DFT results

Task: estimate the LDA result for Rb2BaSrSb2 (P-4m2).
Answer: E$_{form}$ -0.71 eV/atom

Q: What does PBEsol give for Fe$_{6}$BSiGe (#174)?
A: The E$_{form}$ is -0.32 eV/atom.